Compound; Space group; Case; Theory; Remark; Energy of substitution [eV]
MgCd2Te3; P3m1; P substituting for Te (site 5 of 6), 1 in 18; DFT (r2SCAN); -; 2.06
Nb₇BaO₉; P4/mmm; Zn_Nb (site 3 of 3), 1 out of 14; rev-vdW-DF2; doubtful: it includes the strain energy of another functional's geometry; 2.46